Simulation summary

According to r2SCAN with HSE06's shift, a-Ge22Sb6Se72 (at.%) (remark: a learned potential made the glass; this method failed a lab check: Tauc gap, between like materials) has a calculated Tauc gap of 1.65 eV.
At the r2SCAN with HSE06's shift level, a-Ta2O5–TiO2 (44.9 mol% Ta2O5, 55.1 mol% TiO2) (remark: a learned potential made the glass) shows a calculated Tauc gap of 4.23 eV and a refractive index at 633 nm of 2.213.
At the r2SCAN with HSE06's shift level, a-TiO2–Ta2O5–Lu2O3 (83.7 mol% TiO2, 12.2 mol% Ta2O5, 4.1 mol% Lu2O3) (remark: a learned potential made the glass) shows a calculated Tauc gap of 4.15 eV and a refractive index at 633 nm of 2.326.
According to r2SCAN with HSE06's shift, a-Ge27As10Te24Se39 (at.%) (remark: a learned potential made the glass; this method failed a lab check: Tauc gap, between like materials) has a calculated Tauc gap of 0.990 eV.
According to r2SCAN with HSE06's shift, a-Sc2O3–Ta2O5–HfO2 (35.2 mol% Sc2O3, 24.8 mol% Ta2O5, 40 mol% HfO2) (remark: a learned potential made the glass) has a calculated Tauc gap of 4.96 eV and a refractive index at 633 nm of 2.088.
According to r2SCAN with HSE06's shift, amorphous Hf63Y23Al14 oxynitride with 41% N (remark: a learned potential made the glass) has a calculated Tauc gap of 3.55 eV and a refractive index at 633 nm of 2.297.
At the r2SCAN with HSE06's shift level, amorphous Nb90Al10 oxide (remark: a learned potential made the glass) shows a calculated Tauc gap of 4.17 eV.
According to r2SCAN with HSE06's shift, a-Ge38S62 (at.%) (remark: a learned potential made the glass; this method failed a lab check: Tauc gap, between like materials) has a calculated Tauc gap of 2.16 eV.
According to r2SCAN with HSE06's shift, a-TiO2–Nb2O5 (69.3 mol% TiO2, 30.7 mol% Nb2O5) (remark: a learned potential made the glass) has a calculated Tauc gap of 4.04 eV and a refractive index at 633 nm of 2.328.
At the r2SCAN with HSE06's shift level, a-Ge8Sb49Se17S26 (at.%) (remark: a learned potential made the glass; this method failed a lab check: Tauc gap, between like materials) shows a calculated Tauc gap of 0.709 eV.
According to r2SCAN with HSE06's shift, a-HfO2–Y2O3 (81 mol% HfO2, 19 mol% Y2O3) (remark: a learned potential made the glass) has a calculated Tauc gap of 5.43 eV and a refractive index at 633 nm of 2.055.
At the r2SCAN with HSE06's shift level, amorphous Hf54Ti35La11 oxide (remark: a learned potential made the glass) shows a calculated Tauc gap of 4.30 eV and a refractive index at 633 nm of 2.170.
At the r2SCAN with HSE06's shift level, amorphous Ge25Se39Te36 (remark: a learned potential made the glass; this method failed a lab check: Tauc gap, between like materials) shows a calculated Tauc gap of 1.06 eV.